First-principles data

r2SCAN meta-GGA gives La13Au2 (P-1, No. 2) an average Bader volume of La of 34.8 Å^3 and an average Bader volume of Au of 36.2 Å^3.